a Fe₂LuSi₂(100) slab (space group I4/mmm) (thickness t = 5.8 Å) was studied in HSE12s, where its calculated VBM–CBM gap equals 0.00 eV.

Within HSE06, tin on the bismuth site in Bi₂RuLiO₆ (space group P2₁/c) (site fraction 1/8) (remark: not the ground state) is found to have a calculated max. energy gap near EF of 1.344 eV, a calculated energy gap between occupied and unoccupied states of 1.344 eV, a net spin magnetization integrated over the cell of 11 Bohr magnetons and a maximum local spin moment of 1.710 Bohr magnetons.

Within r2SCAN+rVV10, a NiRb₄O₄(010) slab (space group C2/m) (thickness t = 12.7 Å) is found to have a maximum local spin moment of 0.923 Bohr magnetons.

Within BEEF-vdW, the (11-20) surface of SrNiH6 (space group R-3m) (4.7 Å film) is found to have an E_vac − E_CBM of 3.18 eV.